DFT results

PBEsol+DMFT gives a Ge-on-Si substitution in PtNiSi in P4/nmm (1 in every 8 substituted) a largest lasting moment of a d shell in the paramagnet of 0.023 μB and a largest instantaneous moment of a d shell of 0.949 μB.